Computed values

Task: estimate the r2SCAN on HSE06 geometries result for cobalt on the aluminum site (Co_Al) in alpha-alumina (charge +1, spin 1/2, about C3 symmetry, nucleus: Co with 6 O at 1.86 to 1.90 Å, part of the defect and with the most spin) (remark: not checked against measurements).
Answer: ⁵⁹Co nuclear quadrupole coupling constant 129 MHz

Task: estimate the r2SCAN with semicore states result for an O atom (bonded to 2 In and 2 Ga at 1.83 to 2.39 Å) in a-InGaZnO4 (cooling rate 3 K/ps) (quenched, defect-free, sample ID 6) (remark: such values missed their lab check; a learned potential made the glass).
Answer: electric quadrupole coupling constant C_Q of the O-17 nucleus -3.28 MHz

Task: estimate the RPBE result for Ti2AlN (space group P63/mmc) (MAX-phase structure, in tension along [2-1-10], other stresses relaxed) (remark: the same calculation in r2SCAN missed its lab check; in r2SCAN an instability sets in before the peak).
Answer: ideal tensile strength (first maximum of the true stress) 30.4 GPa

Q: What does TASK give for an O vacancy near the interface of nitrided SiO2 on Si(001) (4.0 Å into the amorphous SiO2 from interface 1, at a site bonded to 2 Si) (remark: one site in one model; the same calculation in HSE06 missed its lab check)?
A: The spacing of the (q/q−1) and (q+1/q) charge transition levels, U_eff = ε(q/q−1) − ε(q+1/q), at q = +1 is -1.54 eV.

Task: estimate the PBEsol on HSE06 geometries result for a silicon–vacancy defect pair (Si_La–Va_O) in hexagonal lanthanum oxide (charge +2, spin 1/2, on the O site with 6 La at a mean 2.73 Å, about Cs symmetry, nucleus: La with 6 O at 2.33 to 2.66 Å, 3.85 Å from the atom with the most spin, mean of 2 alike).
Answer: Voronoi spin population of the atom 0.149 electrons

Task: estimate the PBEsol ΔSCF on HSE06 geometries result for an Al atom (bonded to 3 O at 1.72 to 1.82 Å and 1 N at 1.90 Å; bonded to the added N; 0.6 Å into the amorphous InGaZn4O7 from the interface) at an O vacancy with added N (charge -1; 0.9 Å into the amorphous InGaZn4O7 from the interface) in a stack of a-Al2O3/a-InGaZn4O7 stack (remark: atoms' shifts narrowly missed their lab check; one small model of the interface; the frozen core made Al's shifts 12% off in test molecules).
Answer: EB(Al 2p, with defect) − EB(Al 2p, same atom without defect) -0.89 eV, initial-state Al 2p binding energy shift relative to the same atom in the defect-free structure -0.80 eV and final-state component of the Al 2p CLS vs. the same atom in the defect-free cell -0.09 eV

Q: What does rev-vdW-DF2 give for the band of the rock of CH3 bonded to C (mixed with the C-C stretch of CH3 bonded to C; the 3rd highest in wavenumber of 3 such; one mode per cell) at the reacting site after the step O-H* + SiMe3(NEt2) → O-SiMe2(NEt2)* + CH4 on α-cristobalite SiO2(101) with 4.9 single silanols per nm² (1.6 nm² cell) (remark: not checked against measurements; the product may have lower forms)?
A: The integrated IR absorption intensity per cell, polarised along the surface normal is 30 km/mol.

Task: estimate the transition-state theory on r2SCAN+rVV10 result for the reaction Si-O + H2S → Si-SH + H-O of one molecule with one Si-O bond in amorphous SiO2 (OH/Si = 1/6, modeled as Si36O75H6) (single site chosen for a low-energy product: bond length 1.61 Å, Si under attack with 4 O neighbors, departing O with 2 Si neighbors and a bond angle of 141°) (remark: not checked against measurements; the glass is a bond-switching model; no tunnelling or back reaction).
Answer: log10 prefactor (s⁻¹, incl. ZPE term, 25 °C) 13.7, log10 of the first-order rate constant in s⁻¹ at 400 °C for a molecule adjacent to the bond -1.2, log₁₀ k_eff (effective rate per bond in s⁻¹, equilibrium with 1 bar gas, 400 °C) -6.8, log10 prefactor (s⁻¹, incl. ZPE term, 400 °C) 12.9, log10 of the first-order rate constant in s⁻¹ at 900 °C for a molecule adjacent to the bond 4.6 and log₁₀ k_eff (effective rate per bond in s⁻¹, equilibrium with 1 bar gas, 900 °C) -1.6

Task: estimate the ωB97M-V/C-PCM//B3LYP-D4 result for the aqueous cleavage of the Si-H bond of SiF3-H by OH⁻ with N(CH3)4⁺ (3 further explicit waters, etchant at 1 mol/L, its parts already together, associative path) (remark: this method missed its lab check; the change with temperature is unreliable; another path, with a much lower barrier, may be taken instead).
Answer: log10(k_Eyring/s⁻¹) per bond at 80 °C with 1 mol/L pre-associated etchant -3.8

Task: estimate the HSE06 on r2SCAN geometries result for a Ga atom (neighbours O at 1.82, 1.84, 1.87 and 1.90 Å; nearest metal Zn at 2.77 Å; 4.67 Å from the defect) at an O vacancy holding one H (charge 0; as H on metal; the missing O was bonded to 1 Ga and 2 Zn; nearest metals Zn at 1.6 Å, Ga at 1.9 Å, Zn at 1.9 Å, Zn at 3.1 Å and Zn at 3.5 Å) in a-GaZnO (Ga:Zn = 1:5) (remark: not checked against measurements; a learned potential made the glass; it may ionize in a larger cell; this method's Ga and In couplings were 30 to 70% too small in two measured radicals; the isotropic part lacks core polarization; this form is never the stable one in HSE06).
Answer: Ga-69 isotropic HFCC 71.9 MHz, principal hyperfine parameter Aii(⁶⁹Ga), smallest by absolute value 69.2 MHz, principal value of A(⁶⁹Ga) with the second-largest magnitude 69.3 MHz and ⁶⁹Ga hyperfine coupling Azz (largest-magnitude principal value) 77.2 MHz

Q: What does HSE06 hybrid DFT give for a magnesium–zinc defect pair (Mg_Ga–Zn_Ga) in wurtzite gallium nitride (spin-polarized, total moment 2 μB at charge state 0 and 1 μB at charge state -1) (remark: depends on the cell's size)?
A: The charge-state transition level (0/-) referenced to the VBM is 0.21 eV and the charge-state transition level (0/-) under the CBM is 3.00 eV.

Q: What does r2SCAN+rVV10 give for Ge on Bi's site in rhombohedral Bi2Se3 (space group R-3m)?
A: The d_min(Ge–Se), q = +1 is 2.40 angstrom, the off-centre displacement of the Ge atom at charge +1 is 0.70 angstrom, the d_min(Ge–Se), q = -1 is 2.68 angstrom and the off-centre displacement of the Ge atom at charge -1 is 0.02 angstrom.

Task: estimate the r2SCAN meta-GGA result for a Ga atom (neighbours O at 1.81, 1.81, 1.83 and 1.85 Å; nearest metal Ga at 2.83 Å) in In-Ga-Zn oxide (amorphous, 1:4:1 metal atomic ratio) (quenched, defect-free, sample ID 8) (remark: not checked against measurements; a learned potential made the glass).
Answer: initial-state contribution to the Ga 1s binding energy shift from the average over Ga atoms in the defect-free film 0.02 eV

Q: What does HSE06 on r2SCAN geometries give for an O atom (of a hydroxyl; neighbours Zn at 2.12 Å (which has 4 O), In at 2.17 Å (6 O), In at 2.30 Å (6 O); H at 0.979 Å; 0.98 Å from the defect) at interstitial H (charge -1; as a hydroxyl; nearest metals Zn at 2.5 Å, In at 2.5 Å, Zn at 2.5 Å, In at 2.9 Å and Zn at 3.1 Å) in a-InZnO (In:Zn = 2:1) (remark: such values missed their lab check; a learned potential made the glass; it may ionize in a larger cell; metals trap two of the electrons, and in HSE06 such forms are almost never as stable as charge +1)?
A: The electric quadrupole coupling constant C_Q of the O-17 nucleus is -5.29 MHz and the quadrupolar asymmetry is 0.74.

Q: What does r2SCAN+rVV10 give for a thin-film GaN(0001) capacitor (wurtzite phase, SrO-terminated SrNbO3(001) electrodes, short-circuited) (film thickness 8 cation planes, cubic perovskite SrNbO3 electrodes strained to the film, sharp interfaces, single domain) (remark: not checked against measurements)?
A: The algebraically smaller principal strain of the electrode made commensurate with the film (compression negative) is -3.2 % and the first principal strain ε1 of the electrode lattice-matched to the film (tension positive) is 0.6 %.

Q: What does r2SCAN ΔSCF on r2SCAN+rVV10 geometries give for a surface Zn atom (bonded to 4 O; 1.2 Å below the adsorbate-free surface's top heavy atom) beside intact adsorbed pyridine on (0001) face of wurtzite-structure ZnO after hydroxylation, carrying 5.6 OH bridges per nm² (coverage = 0.92/nm2) (remark: the slab has an unscreened polarization field; a bond of the surface opens)?
A: The Zn 2p3/2 core-level shift from the substrate line (final-state part only) is 0.26 eV.

Task: estimate the r2SCAN meta-GGA result for interstitial H near the Al2O3/In-terminated InP(001) interface (0.3 Å into the InP from interface 2, the lower cation-terminated (001) face of InP against Al2O3, bonded to 1 O at charge +1, bonded to 1 O at charge -1, Fermi level at the VBM of InP, against H2 molecules) (remark: one site in one model; the H stays a proton, with its electrons on the stack's own atoms; not converged with the cell's size; not checked against measurements).
Answer: ΔEf, charge state -1 1.58 eV

Task: estimate the r2SCAN on HSE06 geometries result for cadmium on the aluminum site (Cd_Al) in w-aluminum nitride (+1 charge state, S = 1, near-C1 symmetry).
Answer: N↑ − N↓ summed over all Al atoms 0.00 electrons, N↑ − N↓ summed over all Cd atoms 0.11 electrons and N↑ − N↓ summed over all N atoms 1.89 electrons

Q: What does r2SCAN meta-GGA give for tellurium-doped InSb (F-43m) with a dopant concentration of 9.0×10²⁰ atoms/cm³ (6.25% of the antimony replaced) (periodic doping, neutral charge state, lattice vectors held at pristine r2SCAN+rVV10 values, SOC off) (remark: not checked against measurements)?
A: The number of conduction-band electrons per donor is 1.

Q: What does GGA-PBEsol give for Co randomly substituted for Ni in nickel disilicide (space group Fm-3m, #225) (2.9 defects per 100 lattice sites, i.e. 9% of the Ni sublattice)?
A: The typical Co–Co NN distance is 3.81 angstrom, the typical interatomic distance from cobalt to the closest nickel atom is 3.80 angstrom, the typical interatomic distance from cobalt to the closest silicon atom is 2.30 angstrom, the typical Ni–Ni NN distance is 3.80 angstrom, the typical interatomic distance from nickel to the closest silicon atom is 2.32 angstrom and the typical Si–Si NN distance is 2.69 angstrom.

Q: What does r2SCAN+rVV10 give for an Al(001) top electrode / P4mm PbTiO3(001) / SrO-terminated SrRuO3(001) bottom electrode stack under short-circuit conditions (17 cation planes thick, ending in TiO2, cubic perovskite SrRuO3 and fcc Al strained to fit the film, abrupt single-domain model, polarized away from the top interface, reached by spontaneous reversal from the opposite polarity, at the interface that the polarization points away from) (remark: not checked against measurements; an electrode reconstructed; the film reconstructed here)?
A: The out-of-plane separation Δz between the film's outermost cations and the electrode's terminating plane is 2.28 angstrom, the rumpling of the electrode's first atomic plane is 0.00 angstrom, the σ_Bader (electrode half next to the interface) is 7.02 e/nm², the average net charge on the film's outermost oxygen atoms from Bader analysis is -1.43 e and the height of the film's outermost O atom relative to its last cation plane is 0.44 angstrom.

Q: What does r2SCAN ΔSCF on r2SCAN+rVV10 geometries give for a Cl atom (in a molecule with no bond to the surface; bonded to 2 F) of intact adsorbed ClF3 on fluorinated monoclinic HfO2(-111) with a surface F density of 18.3 × 10¹⁴ cm⁻² (coverage = 0.76/nm2) (remark: its lab check passed, but had no case like this; the surface is metastable, as it has a lower form; partly dissociated, with a bond stretched by over 18%; a bond of the surface opens; less sure, as electrons probably drifted into a level that the hole pulls down; a charge-transfer final state, so the main line may lie higher; functionals disagree widely)?
A: The Cl 2p3/2 BE (vs. E_vac of the adsorbate-free surface, one-point calibration to experiment) is 212.23 eV.

Q: What does r2SCAN meta-GGA give for interstitial Pd in FeSi-type RuSi (space group P213)?
A: The net atomic charge of Pd from Bader analysis, defect charge state 0 is -1.72 e and the net atomic charge of Pd from Bader analysis, defect charge state -1 is -1.73 e.

Q: What does HSE06 hybrid DFT give for an O vacancy near the interface of amorphous SiO2 on β-Ga2O3(010) (3.1 Å into the amorphous SiO2 from interface 1, at a site bonded to 2 Si, Fermi level at the VBM of β-Ga2O3, against O2 molecules) (remark: one site in one model; not checked against measurements)?
A: The ΔEf, charge state 0 is 5.05 eV.